Simulation summary

LDA gives MoNi2 (P6/mmm) an energy of formation of -0.1 eV/atom.
HSE06 gives Au₅In (C2/m, monoclinic) an energy of formation of -0.1 eV/atom.
r2SCAN gives PdGe2TeS4Se (P1) (remark: doubtful: it includes the strain energy of another functional's geometry) an energy of formation of -0.3 eV/atom.
LDA predicts that Bi₂Te₅ (Fdd2, orthorhombic) has an energy of formation of 0.0 eV/atom.
HSE06 gives PtNi2Zn (I-4m2) an energy of formation of -0.4 eV/atom.
SCAN gives AgPtAs (F4̄3m, cubic) an energy of formation of 0.0 eV/atom.
HSE06 gives HfAu (P4/nmm, tetragonal) an energy of formation of -0.6 eV/atom.
PBEsol predicts that B2NP (I-42d) has an energy of formation of -0.5 eV/atom.
HSE06 gives IrPdCuGa (F4̄3m, cubic) an energy of formation of -0.4 eV/atom.
PET-OMAD-S (machine-learned potential) gives Tl₂SBr₆ (Fm3̄m, cubic) an energy of formation of -0.5 eV/atom.
LDA gives Cu₅In (P6̄2m, hexagonal) an energy of formation of 0.0 eV/atom.
r2SCAN gives Ti₃SiC (Pm3̄m, cubic) an energy of formation of -0.7 eV/atom.
PET-MAD-S 1.6 (machine-learned potential) gives Ag₂CuZn (P4mm, tetragonal) an energy of formation of 0.0 eV/atom.
r2SCAN gives TaMo₃C₂N₂ (P3m1, trigonal) an energy of formation of -0.4 eV/atom.
optB88-vdW predicts that LaGeNO₂ (Imma, orthorhombic) (remark: doubtful: it includes the strain energy of another functional's geometry) has an energy of formation of -2.0 eV/atom.
OFR2 predicts that Ba₂AuAl₇ (P4̄m2, tetragonal) has an energy of formation of -0.4 eV/atom.
SOGGA11 gives SrAgPO₄ (Cmcm, orthorhombic) (remark: doubtful: it includes the strain energy of another functional's geometry) an energy of formation of -1.9 eV/atom.
HSE06 gives Ti₂Sn (P6₃/mmc, hexagonal) an energy of formation of -0.4 eV/atom.
LAK predicts that Pt₂Pd₃ (I4/mmm, tetragonal) (remark: doubtful: it includes the strain energy of another functional's geometry) has an energy of formation of 0.0 eV/atom.
PET-OMat-S+D3(BJ) (machine-learned potential) gives Na₂AgRhCl₆ (R3, rhombohedral) (remark: doubtful: it relaxed to a cell whose proportions differ from the given one's by over 8%) an energy of formation of -1.3 eV/atom.
PET-OMAD-S (machine-learned potential) predicts that PtPd₃ (Cmmm, orthorhombic) has an energy of formation of 0.0 eV/atom.
PBEsol predicts that W₂TaAl₃ (Cmmm, orthorhombic) has an energy of formation of -0.1 eV/atom.
PET-OMat-S (machine-learned potential) predicts that Cs₄Na₂Li₂Te₃Se (Fmm2, orthorhombic) has an energy of formation of -1.1 eV/atom.
MACE-MPA-0 (machine-learned potential) gives GaAlBN₃ (Imm2, orthorhombic) an energy of formation of -0.8 eV/atom.